{"compound": "Bi2As2SeTe2S3", "system": "2D slab", "method": "PBE0@PBE", "theoretical band gap [eV]": 1.6}
{"compound": "LiAgF4", "space_group": "P21/c", "system": "pressure: 5 GPa", "method": "PBE+D3(BJ)", "theoretical band gap [eV]": 1.7}
{"compound": "CaCdSn6S8", "space_group": "P-42m", "method": "rSCAN", "theoretical band gap [eV]": 0.4}
{"compound": "Ga2AlBN4", "space_group": "Pm", "system": "-1% biaxial strain in the (001) plane", "method": "HSE06@PBE", "theoretical band gap [eV]": 3.7}